MnCo3 in P-6m2
functional: MACE-MPA-0 (machine-learned potential)
minimum optical phonon frequency ω_min at the Γ point (imaginary modes negative): 98.24 cm⁻¹